Q: What does transition-state theory on ωB97M-V//r2SCAN+rVV10 give for the reaction O-H* + AlEt3 → O-AlEt2* + C2H6 (AlEt3 = triethylaluminium) at a full inhibitor layer of (dimethylamino)trimethylsilane (bound by SiMe3(NMe2) + H* → SiC3H9* + C2H7N; 2.8 per nm²), less one molecule per cell, on a-SiO2 (4.1 OH/nm²) (1.45 nm² cell, gas at 10 Pa) (remark: not checked against measurements; one patch of a glass that a learned potential made; the slab has a lower form; with estimated vibrations)?
A: The log10 of the net turnover frequency in s⁻¹ at 150 °C, neglecting competing reactions is 2.4, the log10 of the net turnover frequency in s⁻¹ at 250 °C, neglecting competing reactions is 1.5 and the log10 of the net turnover frequency in s⁻¹ at 350 °C, neglecting competing reactions is 0.9.